| compound | space group | case | method | remark | result |
|---|---|---|---|---|---|
| fifth transition state in the aqueous cleavage of the Si-N bond of Si(NH2)F2-N(SiH3)2 (a cluster model of silicon nitride) by HO2⁻ (keeping its O-O bond) | - | 3 further explicit waters, etchant at 1 mol/L, associative path; at this point: H transfer | ωB97M-V/SMD//B3LYP-D4 | - | Wiberg bond index (WBI) for the Si-N bond to the departing group 0.47; intrinsic atomic orbital (IAO) charge on the Si center 1.84 e; charge of the departing N atom in the intrinsic atomic orbital basis -1.16 e |
| clean (0001) surface of β-Si3N4 | - | O atom (bonded to C, and to Si of the surface; one of 2 alike) of intact adsorbed CO2, surface coverage 0.67 nm⁻² | r2SCAN ΔSCF on r2SCAN+rVV10 geometries | its lab check passed, but had no case like this; the surface is metastable, as it has a lower form | E_B(O 1s) (adsorbate-free surface E_vac = 0, calibrated to one experimental line) 539.03 eV |
| pristine Rh(111) slab | - | band of the bend of CH bonded to two C and Rh (mixed with the C-C stretch of CH bonded to two C and Rh; the highest in wavenumber of 6 such; 2 modes per cell) at the reacting site before the step C5H5* + H* → CpH (earlier: CpH dissociates at a bond to H), 1.0 nm² surface cell | GGA-PBEsol | such values missed their lab check in r2SCAN+rVV10 | intensity-weighted band center in the harmonic approximation 1327 cm⁻¹ |
| SiH3SiHSiH3 adsorbate on the Si-terminated (111) surface of CoSi2 precovered with 4.0 C₅H₅ per nm² | - | supercell area of 1.49 nm² | rev-vdW-DF2 | this method missed its lab check on clean surfaces; a bond is so stretched that an adsorbate may be little more than its pieces; the layer rearranges into a higher form than its reference, and a lower one may exist; an adsorbed state may be short-lived; the layer has a lower arrangement that the search missed; the clean surface was searched harder than the layer; the clean surface's cell may differ in width | weakening of adsorption relative to the clean surface (positive if weaker) 1.55 eV |
| 4H-SiC(0001) with one Si–OH bond at every outermost Si atom | - | band of the O-H stretch of hydrogen-bonded OH bonded to Si (7 modes per cell) at the reacting site before the step O-H* + Hf(NMe2)4 → O-Hf(NMe2)3* + HNMe2, 1.0 nm² surface cell | r2SCAN+rVV10 | not checked against measurements; an idealized termination | infrared intensity per cell for polarization perpendicular to the surface 78 km/mol |
| SiI4 on clean monoclinic HfO2(-111) | - | coverage 0.76 per nm², reacted: split into SiI3 (on Hf and O) and I (on Hf), 1 I-Si bond opened | rev-vdW-DF2//r2SCAN+rVV10 | not checked against measurements; other products may be lower | E_ads for reactive adsorption from the gas phase (negative if exothermic) -2.77 eV |
| F adsorbed on Ru(10-11) | - | F coverage 1.5 atoms/nm², lowest-energy site | BEEF-vdW on rescaled rev-vdW-DF2 geometries | the same calculation in rev-vdW-DF2 missed its lab check on pure metals | E_ads of F vs. HF(g) − ½ H2(g), negative if exothermic -0.53 eV |
| amorphous GaZnO_x (Ga/Zn = 1/2) | - | Ga atom (neighbours O at 1.76, 1.77 and 1.79 Å; nearest metal Zn at 2.84 Å; 2.59 Å from the defect) at an O vacancy (charge +2; the missing O was bonded to 1 Ga and 2 Zn; nearest metals Zn at 1.7 Å, Ga at 2.6 Å, Zn at 3.1 Å, Zn at 3.2 Å and Ga at 3.3 Å) | LAK ΔSCF on r2SCAN geometries | not checked against measurements; a learned potential made the glass; without the cell's charged background, about 0.2 eV higher per unit of positive charge | E_B(Ga 2p) − ⟨E_B(Ga 2p, defect-free film)⟩ 0.65 eV |
| amorphous In2O3 | - | O atom (bonded to 4 In; 2.77 Å from the defect) at interstitial H (charge -1; as H on metal; nearest metals In at 1.7 Å, In at 2.2 Å, In at 2.6 Å, In at 2.8 Å and In at 2.9 Å) | r²SCAN | not checked against measurements; a learned potential made the glass; usually not the lowest form at this charge; without the cell's charged background, about 0.2 eV higher per unit of positive charge; with the core hole its sign may differ | initial-state O 1s core-level binding energy shift relative to the O average in the defect-free film 0.20 eV; O 1s BE shift (initial state only, same atom, defective minus pristine) -0.16 eV |
| 2H-MoSe2 (P63/mmc) with Cl on 6.25% of the Se sites (2.0×10²¹ cm⁻³) | - | bulk layered crystal, periodic array of neutral dopants, at the undoped r2SCAN+rVV10 lattice, site symmetry 3m, no spin-orbit coupling | HSE06 on r2SCAN+rVV10 geometries | not checked against measurements; another form is close in energy, and other methods may prefer it; its carriers are neither clearly free nor bound; the conduction band edge is ill-defined | shift on doping of the fourth-lowest level into which the conduction band edge splits (majority spin) 0.132 eV; spectral weight of the fourth-lowest level into which the conduction band edge splits (majority spin) 17 % |
| Cl_O defect in a-In-Zn-O (In/Zn = 1/5) | - | O site originally coordinated by four Zn atoms at 1.94, 1.94, 2.03 and 2.14 Å | HISS | a learned potential made the glass; not checked against measurements; one site in one model; includes a lasting rearrangement of the glass | Fermi level, counted upwards from the conduction band minimum, at which the ion takes two electrons and parts into a neutral O vacancy and a distant ion (charge +1) 1.07 eV |
| NbN | Fm-3m | in compression along [100], other stresses relaxed | r²SCAN | in r2SCAN the structure is unstable, or nearly so, even before it's strained | true compressive stress at 27% compression 408.0 GPa; true compressive stress at 28% compression 421.3 GPa |
| pristine W(110) slab | - | band of the symmetric W-C stretch of C bonded to O, Ru and three W (mixed with the Ru-C stretch of C bonded to O, Ru and three W; one mode per cell) at the reacting site after the step Ru(dmbd)(CO)3 → Ru(dmbd)(CO)2* + CO* (dmbd = 2,3-dimethylbutadiene), 1.1 nm² surface cell | r2SCAN+rVV10 | the product may have lower forms | mean length of the bonds involved in the stretch 2.166 Å; bond-parallel Cartesian force constant k_∥ between the two bonded atoms 6.1 eV/Å²; contribution of the assigned motion to the band 17 % |
| amorphous In-Ga-Zn-O (In:Ga:Zn = 5:1:3) | - | O atom (bonded to 2 In and 2 Zn; 3.46 Å from the defect) at an O vacancy (charge +2; the missing O was bonded to 1 In, 1 Ga and 1 Zn; nearest metals Ga at 1.8 Å, Zn at 2.1 Å, In at 2.4 Å, Zn at 3.3 Å and In at 3.4 Å) | r²SCAN | such values missed their lab check; a learned potential made the glass | nuclear quadrupole coupling constant C_Q of ¹⁷O 1.49 MHz; quadrupolar asymmetry 0.87 |
| α-Al2O3 | R-3c | N–Zn defect pair (N_O–Zn_Al), charge +1, spin 1/2, about C1 symmetry, nucleus: Al with 5 O at 1.86 to 1.96 Å and 1 N at 2.03 Å, 2.03 Å from the atom with the most spin | HSE | this charge is never the stable one | quadrupole coupling constant C_Q(²⁷Al) 3.51 MHz; η_EFG 0.55; spin-up minus spin-down electron count in the atom's Voronoi cell -0.004 electrons; integrated s spin density inside the atomic PAW sphere -0.002 electrons; l = 1 component of the spin population in the atom's PAW sphere -0.003 electrons |
| Si | - | As–As defect pair (As_Si–As_Si), spin magnetic moments of 0 and 1 μB in charge states +2 and +1, respectively | DD-r2SCAN | the pair isn't bound at some charges | (2+/+) charge transition level above the VBM 0.46 eV; (2+/+) charge transition level below the CBM 0.69 eV |